Calculated properties

Task: estimate the r2SCAN result for He migration by the interstitial mechanism in WC in P-6m2 (at the highest saddle for diffusion along [001], He next to 3 C and 6 W).
Answer: lower local-mode energy ħω_⊥ of helium transverse to the path (frozen host) 131 meV and energy ħω of the higher of the two He modes transverse to the diffusion path (frozen lattice) 131 meV

Q: What does r2SCAN give for He at an interstitial site in wolfram in Pm-3n (another low-energy configuration, He with 4 neighboring W, 1.61 Å from the closest W site of the perfect crystal)?
A: The ħω_min of the three He normal modes (frozen host) is 42 meV, the second-lowest of the three local vibrational mode energies of He (host atoms fixed) is 62 meV and the highest He vibrational frequency ħω in the rigid-lattice approximation is 89 meV.

Q: What does r2SCAN give for He_i migration in tantalum(III) nitride in P-62m (He surrounded by 2 Ta and 2 N at the rate-determining saddle point for three-dimensional diffusion)?
A: The lower local-mode energy ħω_⊥ of helium transverse to the path (frozen host) is 89 meV and the energy ħω of the higher of the two He modes transverse to the diffusion path (frozen lattice) is 195 meV.